DFT results

Within r²SCAN+rVV10, TaSn$_{3}$S$_{6}$Se$_{2}$ (space group Pm, no. 6) is found to have a lattice constant a of 6.474 Å, a lattice constant b of 3.657 Å, a lattice constant c of 11.94 Å, a density of 5.214 g/cm³, a mean distance to the nearest neighbour of 2.538 Å and a β of the conventional cell of 90.33 °.